Within RPBE, a single N adatom on Ir(111) (remark: the same calculation in r2SCAN+rVV10 missed its lab check on barriers) is found to have a ΔE_hop, easy direction of 0.638 eV. Within r2SCAN+rVV10, Co(MeCp)2 adsorbed on hydroxylated α-Al2O3(0001), with 15.3 bridging OH per nm² (intact molecule, surface coverage 0.73 nm^-2) is found to have a slab deformation energy of 0.02 eV, a deformation energy of the adsorbate of 0.02 eV, an interaction energy of the strained adsorbate and surface in the distortion/interaction analysis of -0.85 eV and a ΔEc,nl on adsorption (nonlocal dispersion term) of -0.49 eV. Within PBE0-D3(BJ)//ωB97X-D3(BJ), the gas-phase dissociative ionization e⁻ + Ru(allyl)2 → Ru(allyl) + allyl⁺ + 2 e⁻ (remark: not checked against measurements; a ground state's spin is unsure) is found to have an Eth (thermochemical, 0 K) of 11.25 eV. the surface dissociation step CH3C(CH2)NH2* + * → CH3C(CH2)NH* + H* on Ni/Si-terminated NiSi(111) was studied in harmonic transition-state theory on r2SCAN+rVV10//rev-vdW-DF2 (remark: the same calculation in rev-vdW-DF2 missed its lab check on barriers), where its log10 kf(200 °C) in s⁻¹ equals 1.7, its log10 kf(300 °C) in s⁻¹ equals 3.7, its log10 kf(400 °C) in s⁻¹ equals 5.2, its common logarithm of the rate constant of the back reaction in s⁻¹ per site, at 300 °C and unit coverages equals -1.5 and its log10 of the reactive sticking coefficient at 300 °C equals 0.0. Within r2SCAN+rVV10, initially bare (110)-oriented rutile TiO2 after a surface uptake of 0.9 × 10¹⁴ HBr/cm² (1.15 nm² surface cell) (remark: from a provisional projection; sensitive to the slab's thickness) is found to have an initial mean ICOHP of intact Ti–O backbonds, surface Ti later bonded to 1 added Br of -4.71 eV and a final-state average ICOHP of the unbroken back bonds to O of surface Ti atoms having 1 added Br neighbors of -3.87 eV. an intermediate of the gas-phase silylation Pt(CH3)2(cod) + SiH4 → Pt(SiH3)(CH3)(cod) + CH4 (singlet, whose only reacting bonds are the old Pt-C and the new Pt-Si; cod: 1,5-cyclooctadiene) was studied in ωB97X-D3(BJ), where its entropy with respect to the infinitely separated reactants (298 K, 1 bar) equals -147.8 J/(mol K), its additional inter-reactant Pt–H bond distance equals 1.61 angstrom, its Pt-H Mayer bond order (extra bond between the reactants) equals 0.73 and its Hirshfeld fragment charge (first reactant) equals 0.18 e. Within r2SCAN+rVV10, an adsorbed antimony cluster of 6 atoms on single-layer MoS2 (prior to any reaction with the substrate) (remark: this method missed its lab check; the flat form isn't level) is found to have an energy of the heaped or upright form less the flat-lying form of -1.89 eV. o-HfO2 (Pca2₁, polar) (stress-free, single domain, axis 1 the long one and 3 along the polarization as counted from fluorite) was studied in DFT-HSE06 (remark: not checked against measurements), where its 33 component of the piezoelectric strain tensor d equals -1.7 pm/V, its 31 component of the piezoelectric strain tensor d equals -3.7 pm/V, its 32 component of the piezoelectric strain tensor d equals -1.5 pm/V, its 15 component of the piezoelectric strain tensor d equals -3.2 pm/V, its 24 component of the piezoelectric strain tensor d equals 5.4 pm/V and its d33,f piezo coefficient of a clamped thin film (c-axis direction) equals -3.11 pm/V. Within r2SCAN+rVV10, the reaction Mo(PhEt)2 → C16H19Mo* + H* (by C-H scission; Mo(PhEt)2 = bis(ethylbenzene)molybdenum) at a full inhibitor layer of butanethiol (bound by BuSH → C4H9* + S* + ½ H2; 2.7 per nm²), less one molecule per cell, on bare W(110) (1.48 nm² cell) (remark: not checked against measurements; a structure isn't fully relaxed) is found to have an apparent barrier (transition state vs. separated reactants) of -0.83 eV, a change in transition-state energy on inhibition, inhibited minus uninhibited, most favourable site on each surface of 3.07 eV and an energy of the adsorbed products relative to the separated reactants of -1.85 eV. Within HSE06-D3(BJ)//r2SCAN+rVV10, the etch reaction SnF4(s) + 2 pyridine(g) → SnF4(py)2(g) (py = pyridine) of bulk SnF4 (I4/mmm) (remark: only r2SCAN+rVV10 has a lab check's verdict) is found to have a ΔE_rxn per atom removed (overall reaction) of -0.78 eV. H2O adsorbed on a full inhibitor layer of (dimethylamino)trimethylsilane (bound by SiMe3(NMe2) + H* → SiC3H9* + C2H7N; 3.9 per nm²) on amorphous Ta2O5 with 4.7 OH per nm² (1.27 nm² cell) was studied in r2SCAN+rVV10 (remark: this method missed its lab check on layers' densities and losses; one patch of a glass that a learned potential made; the slab has a lower form), where its E_ads of the molecule (negative = bound) equals -0.79 eV. Within r2SCAN-D4//ωB97X-D3(BJ), the gas-phase dissociative ionization e⁻ + SiCl4 → SiCl3⁺ + Cl + 2 e⁻ (remark: not checked against measurements) is found to have an Eth (thermochemical, 0 K) of 12.51 eV. Within rev-vdW-DF2//r2SCAN+rVV10, the reaction HfCp2Cl2 → C10H9Cl2Hf* + H* (by C-H scission; HfCp2Cl2 = dichlorobis(cyclopentadienyl)hafnium) on clean Mo(110) (1.12 nm² supercell) (remark: not checked against measurements) is found to have an energy of the adsorbed products relative to the separated reactants, with surface annealing of -4.17 eV. Within PBE0-D3(BJ), the gas-phase reaction AsMe2Cl → AsMe2 + Cl is found to have a bond dissociation energy at 298 K (as an enthalpy) of 337.5 kJ/mol and a reaction entropy at a temperature of 298 K and a pressure of 1 bar of 132 J/(mol K). Within rev-vdW-DF2, adsorbed CHCHCC on β-phase Mo2N(001) with a mixed Mo–N termination (remark: this method missed its lab check) is found to have a formation energy referenced to gas-phase CH4 and H2 of 4.18 eV. Within scalar-relativistic PBE0, a neutral He atom interacting with a neutral F atom in vacuum (energy: CM frame, scattering: classical, potential: repulsive part, state: lowest found) (remark: not checked against measurements) is found to have a diffusion cross-section Q⁽¹⁾ at E = 100 eV of 0.593 Å², a diffusion cross-section Q⁽¹⁾ at E = 300 eV of 0.272 Å², a diffusion cross-section Q⁽¹⁾ at E = 1000 eV of 0.0911 Å² and a diffusion cross-section Q⁽¹⁾ at E = 3000 eV of 0.0245 Å². Within r2SCAN-D4//ωB97X-D3(BJ), the gas-phase dissociative electron attachment e⁻ + GaHMe2 → GaMe2⁻ + H (remark: not checked against measurements) is found to have an Eth (thermochemical, 0 K) of 2.43 eV. Within r2SCAN with HSE06 band edges, Gd on C's site in 3C-SiC (F-43m) (in the growth that favours it most, with chemical potentials relative to the elements of -1.19 eV for Gd and 0 eV for C) (remark: not converged with the cell's size; an unsure finite-size correction; the guest's 4f shell is frozen; not checked against measurements) is found to have a ΔEf(q = +4) with the Fermi energy at the VBM of 6.66 eV and a ΔEf(q = +3) with the Fermi energy at the VBM of 7.01 eV. Within HSE06 on r2SCAN geometries, an O atom (bonded to 2 In and 2 Zn; 2.68 Å from the defect) at an O vacancy holding one H (charge +1; as H on metal; the missing O was bonded to 1 In and 3 Zn; nearest metals Zn at 1.8 Å, In at 2.1 Å, Zn at 2.3 Å, Zn at 2.5 Å and Zn at 3.6 Å) in amorphous In-Ga-Zn oxide (In:Ga:Zn = 1:1:2) (remark: such values missed their lab check; a learned potential made the glass) is found to have a ¹⁷O quadrupole coupling constant (C_Q) of 2.47 MHz. Within DFT-r2SCAN, Ge on Si's site next to a vacancy of N in β-Si3N4 (P63/m) (on the N site with 3 Si neighbours at a mean 1.73 Å, net spin 0 μB at charge +3 and 1 μB at charge +2) (remark: one charge is never the lowest (negative U); one charge would lose its carrier to a band; such energies were too low in their lab check) is found to have a photon energy of vertical emission on electron capture at charge +3, if radiative of 2.91 eV and a vertical absorption energy for exciting a valence band electron to the defect at charge +3 of 2.08 eV. Within DFT-r2SCAN, an O atom (bonded to 2 In and 1 Ga; 3.36 Å from the defect) at interstitial H (charge +1; as a hydroxyl; nearest metals Zn at 2.5 Å, In at 2.6 Å, Ga at 2.6 Å, In at 2.7 Å and In at 3.0 Å) in non-crystalline In–Ga–Zn oxide with [In]:[Ga]:[Zn] = 4:1:1 (remark: such values missed their lab check; a learned potential made the glass) is found to have a ¹⁷O quadrupole coupling constant (C_Q) of 4.75 MHz and an electric field gradient asymmetry parameter of 0.33. GaAs (F-43m) at a substitutional Si doping level of 6.9×10²⁰ cm⁻³ (Ga-site dopant fraction x = 3.12%) (neutral dopants in a periodic supercell, undoped r2SCAN lattice parameters) was studied in DFT-r2SCAN (remark: the same calculation in HSE06 missed its lab check), where its relative change in optical effective mass due to spin-orbit coupling for the undoped host with rigid bands at the same electron density equals 0.0 %. Within r2SCAN+rVV10, one Hf atom on free-standing pristine monolayer 1H-MoSe2 (remark: this method missed its lab check; a lower state that displaces an atom of the sheet isn't counted) is found to have a binding strength at the deepest site, measured from the isolated atom (positive if bound) of 3.68 eV and a ΔE at the most stable site vs. bulk Hf of 3.01 eV. An O atom (bonded to 1 In, 1 Ga and 2 Zn; 3.87 Å from the defect) at interstitial H (charge +1; as a hydroxyl; nearest metals Zn at 2.5 Å, Zn at 2.5 Å, In at 2.5 Å, Ga at 2.8 Å and Ga at 2.8 Å) in non-crystalline In–Ga–Zn oxide with [In]:[Ga]:[Zn] = 4:2:3 was studied in DFT-r2SCAN (remark: not checked against measurements; a learned potential made the glass; without the cell's charged background, about 0.2 eV higher per unit of positive charge; with the core hole its sign may differ), where its initial-state O 1s core-level binding energy shift relative to the O average in the defect-free film equals 0.26 eV and its initial-state O 1s core-level shift (CLS) from the same atom's binding energy in the pristine structure equals 0.03 eV.